Task: estimate the ωB97X-D3(BJ) result for the gas-phase abstraction WH2Cp2 + O → WHCp2 + OH.
Answer: W-H distance (reacting bond in the first reactant) 1.70 Å, W-H Mayer bond order (reacting bond in the first reactant) 0.90 and Hirshfeld charge on the W in the first reactant 0.17 e

Q: What does r²SCAN on r²SCAN+rVV10 geometries give for an O atom (bonded to H and P; donating an H bond to O; O-P 1.53 Å) of intact adsorbed BuPO3H2 on surface-hydroxylated anatase TiO₂(001) (4.7 OH_t/nm²) (at a coverage of 0.78/nm²) (remark: the real surface's full reconstruction is left out)?
A: The Bader charge of O (ground state) is -1.47 e, the Bader charge of O (with the core hole, counting its charge) is -0.83 e and the adsorbate's gain of Bader electrons with the core hole (which overstates the charge transfer) is 0.19.

Q: What does r²SCAN+rVV10 give for the reaction P-O + H2S → P-SH + H-O of one molecule with one P-O bond in B- and P-doped silica glass with B:P:Si = 3:2:14 (simulated as Si₂₈B₆P₄O₇₅) (at a representative 1.56 Å P–O bond, attacked P coordinated by 4 O, leaving O by 1 P and 1 Si, P–O–Si angle 134°) (remark: the glass is a bond-switching model; other bonds change too; the highest of 2 saddles; rough, as the saddle's unstable mode wasn't resolved; a higher saddle may lie on the way)?
A: The zero-point correction to the transition-state energy (relative to the free gas and the empty glass) is 0.13 eV.

Q: What does LAK on r²SCAN geometries give for a Ga atom (bonded to 5 O at 1.87 to 2.01 Å) in a-InGaZnO (In:Ga:Zn = 3:2:1) (pristine, quenched model 8) (remark: such values missed their lab check; a learned potential made the glass)?
A: The quadrupole coupling C_Q of ⁷¹Ga is -7.6 MHz.

Q: What does HSE06 ΔSCF on r²SCAN+rVV10 geometries give for a surface Hf atom (bonded to 5 O and F, and to Cl of the adsorbate; 3.4 Å below the adsorbate-free surface's top heavy atom) beside intact adsorbed ZrCl4 on HfO₂ (amorphous, 6.7 surface F per nm²) (at a coverage of 0.84/nm²) (remark: its lab check passed, but had no case like this; one small patch, and a learned potential made the glass; the surface is metastable, as it has a lower form; a bond of the surface opens; less sure for a transition metal in a compound)?
A: The core-level Hf 4f7/2 binding-energy shift (relative to the substrate's own line) is 0.61 eV.

Task: estimate the ωB97M-V//r²SCAN+rVV10 result for the reaction Hf* + 4 F* + 3 iPrOH(g) → Hf vacancy + HfF(OiPr)3(g) + 3 HF(g) at a top Hf atom (originally bonded to 6 F; already out on the surface, 6.3 Å from its lattice site) on fluorinated m-HfO₂(-111) with 18.3 F/nm² (on a reconstructed surface, cell area 1.31 nm²) (remark: r2SCAN+rVV10 missed its lab check on which materials etch; the surface has many rebuilt forms, and lower ones may exist; the surface is metastable, as it has a lower form).
Answer: overall reaction energy per atom removed 3.71 eV

Q: What does RPBE on r²SCAN geometries give for an extra Li atom in amorphous TiN (relaxed from the largest voids, mean over sites) (remark: not checked against measurements; a learned potential made the glass; the glass settled further at some sites; an estimate, as the glass settled further at some sites)?
A: The solution energy (against bulk Li) is -0.33 eV.

Task: estimate the HSE06 result for C on O's site with added H near the interface of amorphous Al2O3 on amorphous InGaZn4O7 (0.3 Å into the amorphous Al2O3 from interface 1) (remark: one site in one model).
Answer: net spin moment (charge state +2) 1 μB and largest Hirshfeld spin of one atom, on C (charge state +2) 0.45 μB

Task: estimate the r²SCAN+rVV10//rev-vdW-DF2 result for the reaction TaCp(NH)(CO)2* → TaCp(CO)2* + NH* on N-terminated ε-TaN(10-11) (remark: the same calculation in rev-vdW-DF2 missed its lab check; the barrier may be far too high, as the path may not begin at the reactant's lowest pose; only an estimate, as no saddle converged).
Answer: activation barrier from the adsorbed reactant 0.72 eV

Q: What does HSE06 on r²SCAN geometries give for an In atom (bonded to 5 O and 1 H; to 6 O without the defect; 2.08 Å from the defect) at an O vacancy holding one H (charge +1; as H on metal; the missing O was bonded to 2 In and 2 Zn; nearest metals Zn at 1.9 Å, In at 2.1 Å, Zn at 2.6 Å, In at 3.0 Å and In at 3.6 Å) in amorphous In-Zn oxide (In:Zn = 1:1) (remark: such values missed their lab check, which had only other elements; a learned potential made the glass)?
A: The quadrupole coupling C_Q of ¹¹⁵In is 205 MHz.

Task: estimate the HSE06 result for the H interstitial adjacent to a vanadium dopant on a Si site in 4H-SiC (4H polytype, charge -2, spin 1, on the quasi-cubic site of Si, about Cs symmetry, nucleus: Si with 4 C at 1.82 to 1.90 Å, 3.11 Å from the atom with the most spin, mean of 2 alike).
Answer: net spin on the atom (in its Voronoi cell) 0.009 electrons, net s spin on the atom (in its PAW sphere) 0.004 electrons and net p spin on the atom (in its PAW sphere) 0.005 electrons

Task: estimate the CCSD(T)//ωB97X-D3(BJ) result for the gas-phase reaction e + SnCl₄(PH₃) → PH₃⁺ + SnCl₄ + 2e (remark: not checked against measurements).
Answer: thermochemical threshold energy at 0 K 9.85 eV